[DFT (PBEsol)] SrMnIrP2 (strontium manganese iridium phosphide) (I-4m2), (100)-oriented surface, 7.9 Å film: theoretical band-gap energy = 0.00 eV
[DFT (PBEsol)] intermetallic CaCuSn (Pnma), lead-on-tin substitution, 1 in 8: ΔE_sub = 0.50 eV
[HSE06 hybrid DFT] Cu3Au-type Cu3Pt, magnesium-on-platinum substitution, 1 in 8: electronic density of states near the Fermi level (within about 0.4 eV) = 0.200 states/eV per atom
[r2SCAN meta-GGA] intermetallic ScRhPt2 (C2/m): atomic volume = 15.4 Å3/atom
[DFT (PBEsol)] Ni2Ti2GeSi (Pmc2_1), (010)-oriented surface, 21.1 Å film: electronic density of states near the Fermi level (within about 0.2 eV) = 0.560 states/eV per atom
[PET-OMAD-S (machine-learned potential)] intermetallic VPd12 (Im-3): shear modulus (VRH average) = 52.55 GPa, polycrystalline Young's modulus (Hill) = 143.4 GPa, c11 = 265.2 GPa, c12 = 130.7 GPa, c44 = 44.54 GPa, Poisson's ratio (Voigt–Reuss–Hill average) = 0.364
[DFT-LDA] CaCuAs (calcium copper arsenide) (P-6m2), (11-20)-oriented surface, 8.1 Å film: electronic density of states near the Fermi level (within about 0.2 eV) = 0.145 states/eV per atom
[GAM] Zr2Hf2P3O (Cmmm): theoretical band-gap energy = 0.00 eV
[DFT (PBEsol)] MgZnS2 (magnesium zinc sulfide) (I-42d), neutral sulfur monovacancy, 32-atom cell, from the pure elements: defect formation enthalpy ΔH_f = 3.89 eV
[SOGGA] LaCo2P2 (lanthanum cobalt phosphide) (P4/nmm): total magnetic moment per atom = 0.13 μB per atom; vs experimental value: LaCo2P2 (tetragonal, I4/mmm): saturation moment per atom = 0.156 μB (magnetic measurement)
[HISS] HfTaW2Si2 (hafnium tantalum tungsten silicide) (Fmm2), (110)-oriented surface, 6.5 Å film (remark: doubtful: it includes the strain energy of another functional's geometry): E_surf = 2.58 J m-2
[sX-LDA] intermetallic IrSn (P-3m1): electronic density of states near the Fermi level (within about 0.4 eV) = 0.320 states/eV per atom
[DFT (PBEsol)] Zr6IrTe2 (zirconium iridium telluride) (P31m), tungsten-on-zirconium substitution (14-fold site), 1 in 18: electronic density of states near the Fermi level (within about 0.4 eV) = 0.697 states/eV per atom
[DFT (PBEsol)] Tl2Cu2ZrS4 (C2/m), (010) surface, 7.4 Å film: VBM depth below vacuum = 5.09 eV
[r2SCAN meta-GGA] ZrMnRh2 (Fm-3m), neutral Mn-on-Rh antisite, 32-atom cell, from the pure elements: defect formation enthalpy ΔH_f = 1.96 eV
[r2SCAN meta-GGA] MnPd4Pt (C2/m) (remark: not the ground state): Poisson's ratio (Voigt–Reuss–Hill average) = 0.348, polycrystalline longitudinal sound velocity = 4.592 km s⁻¹, polycrystalline shear wave velocity = 2.215 km s⁻¹, Θ_D (elastic) = 300.9 K